## bare W(100), one impact of a neutral 8 eV He atom, incident along the normal, on a line that passes 1.45 Å from W at the top and 1.35 Å from W 1.5 Å below the top, slab at 0 K, depths below the host's highest atom, negative above it
r²SCAN molecular dynamics results
remark: one trajectory, not a mean
change in potential energy ΔU at t = 18.9 fs: 4.31 eV
change in potential energy ΔU at t = 24.3 fs: 5.80 eV
change in potential energy ΔU at t = 56.8 fs: 6.43 eV
change in potential energy ΔU at t = 87.4 fs: 4.22 eV
change in potential energy ΔU at t = 102.3 fs: 3.04 eV
change in potential energy ΔU at t = 111.4 fs: 2.81 eV

## bare Pt(111), one impact of a neutral 4 eV Xe atom, incident at 45° from the normal, on a line that passes 1.71 Å from Pt at the top and 0.47 Å from Pt at the top, slab at 0 K, depths below the host's highest atom, negative above it
r²SCAN molecular dynamics results
remark: one trajectory, not a mean
change in potential energy ΔU at t = 1.3 fs: -0.06 eV
change in potential energy ΔU at t = 27.2 fs: -0.09 eV
change in potential energy ΔU at t = 53.7 fs: -0.11 eV
change in potential energy ΔU at t = 80.2 fs: -0.04 eV
change in potential energy ΔU at t = 107.2 fs: 0.27 eV
change in potential energy ΔU at t = 136.2 fs: 1.29 eV

## H/Si(100)-(2×1) (1 H per dimer atom) + HF (0.8 nm⁻²), recoil ejection of F from the surface, outermost F atom with 1 F-Si bond to the surface, 7.33 eV recoil along the outward surface normal, 1.18 nm² cell, 0 K, single trajectory
r²SCAN molecular dynamics results
change in potential energy ΔU at t = 6.47 fs: 1.40 eV
change in potential energy ΔU at t = 13.98 fs: 3.00 eV
change in potential energy ΔU at t = 22.8 fs: 4.17 eV
change in potential energy ΔU at t = 33.3 fs: 4.98 eV
change in potential energy ΔU at t = 45.3 fs: 5.54 eV
change in potential energy ΔU at t = 60.3 fs: 5.79 eV

## bare Cu(111) slab, one impact of a neutral 35 eV Ar atom, incident at 90° to the surface plane, undeflected path 0.71 Å from one Cu and 1.90 Å from a second, both in the topmost layer, target temperature 0 K, depth increasing inward from the highest host atom
r²SCAN molecular dynamics results
remark: one trajectory, not a mean
change in potential energy ΔU at t = 1 fs: -0.03 eV
change in potential energy ΔU at t = 6 fs: -0.02 eV
change in potential energy ΔU at t = 11 fs: 0.19 eV
change in potential energy ΔU at t = 16 fs: 1.36 eV
change in potential energy ΔU at t = 21.3 fs: 9.42 eV
change in potential energy ΔU at t = 25.2 fs: 18.34 eV

## pristine (-111) facet of m-HfO2, one impact of a neutral 25 eV H atom, normal impact, in-plane distance from the aim point 0.80 Å for O (depth 1.2 Å) and 1.59 Å for Hf (depth 1.2 Å), sample at 0 K, depths referenced to the topmost host atom, negative outward
r²SCAN molecular dynamics results
remark: one trajectory, not a mean
change in potential energy ΔU at t = 5.7 fs: 2.36 eV
change in potential energy ΔU at t = 6.7 fs: 0.87 eV
change in potential energy ΔU at t = 13.3 fs: 1.16 eV
change in potential energy ΔU at t = 16 fs: 8.74 eV
change in potential energy ΔU at t = 19.3 fs: 0.84 eV
change in potential energy ΔU at t = 25 fs: 2.31 eV

## Si0.5Ge0.5(100)-(2×1), with one H on each dimer atom, then modified (H replaced by F: 3.3 per nm²), recoil ejection of F from the surface, outermost F atom with 1 F-Si bond to the surface, 6.813 eV recoil along the outward surface normal, 1.22 nm² cell, 0 K, single trajectory
r²SCAN molecular dynamics results
change in potential energy ΔU at t = 6.77 fs: 1.59 eV
change in potential energy ΔU at t = 14.89 fs: 3.23 eV
change in potential energy ΔU at t = 23.89 fs: 4.32 eV
change in potential energy ΔU at t = 35.89 fs: 5.17 eV
change in potential energy ΔU at t = 50.89 fs: 5.66 eV
change in potential energy ΔU at t = 67.39 fs: 5.63 eV

## α-cristobalite SiO2(101) with 4.9 single silanols per nm², then modified (added HCl: 0.6 per nm²), recoil ejection of Cl from the surface, Cl coordinated to 1 Si of the surface and sitting 1.59 Å below the top atom, one run after a 6.793 eV kick straight out along the normal, lateral cell area 1.63 nm², 0 K
r²SCAN molecular dynamics results
change in potential energy ΔU at t = 101.79 fs: 5.51 eV

## bare Al(111) slab, recoil ejection of Al from the surface, outermost Al atom (9 Al–Al bonds to the surface) given a recoil energy of 4.55 eV along the outward normal, 0.83 nm² cell, 0 K, single trajectory
r²SCAN molecular dynamics results
change in potential energy ΔU at t = 9.26 fs: 0.25 eV
change in potential energy ΔU at t = 19.23 fs: 0.71 eV
change in potential energy ΔU at t = 28.04 fs: 1.13 eV
change in potential energy ΔU at t = 39.44 fs: 1.70 eV
change in potential energy ΔU at t = 52.13 fs: 2.30 eV
change in potential energy ΔU at t = 64.18 fs: 2.82 eV

## graphite(0001) surface, one impact of a neutral 30 eV Ar atom, incident along the normal, aimed at a point 0.1 Å from the highest C atom, on a line that passes 0.10 Å from C at the top and 1.36 Å from C at the top, slab at 0 K, depths below the host's highest atom, negative above it
r²SCAN molecular dynamics results
remark: one trajectory, not a mean
change in potential energy ΔU at t = 1.1 fs: -0.03 eV
change in potential energy ΔU at t = 6.5 fs: 0.20 eV
change in potential energy ΔU at t = 12 fs: 2.26 eV
change in potential energy ΔU at t = 17.9 fs: 10.23 eV
change in potential energy ΔU at t = 22.5 fs: 15.48 eV
change in potential energy ΔU at t = 29.4 fs: 16.47 eV